{"compound": "the gas-phase silylation Nb(CH3O)5 + Si2H6 → Nb(CH3O)4(SiH3) + SiH3OCH3", "method": "PBE0-D3(BJ)//ωB97X-D3(BJ)", "remark": "not checked against measurements", "singlet TS enthalpy relative to isolated reactants (T = 298 K) [kJ mol⁻¹]": 72.3}